Computed values

Si in place of Mo at the MoSi2(110) (tetragonal) / TiN(111) (Ti-terminated) coincidence interface, antisite at the Mo site under greatest compression, one antisite per 0.71 nm², 4:9 surface-cell ratio, relative rotation 0.1°, TiN under 0.9% and 0.6% strain | r²SCAN (remark: not checked against measurements; an idealized interface, with no sites tried inside the TiN) | E_seg vs. substitutional solute in bulk MoSi2 (E_seg < 0: segregation favored): -0.31 eV
aluminum substituted on an Mo site at the coincidence interface of tetragonal MoSi2(110) with Si-terminated 3C-polytype SiC(111), on the most open Mo position, 1 solute per 0.71 nm², 4:9 surface-cell ratio, 0.1° in-plane rotation, SiC under -2% and -2.3% strain | r²SCAN (remark: not checked against measurements; an idealized interface, with no sites tried inside the SiC) | E_seg vs. substitutional solute in bulk MoSi2 (E_seg < 0: segregation favored): -2.31 eV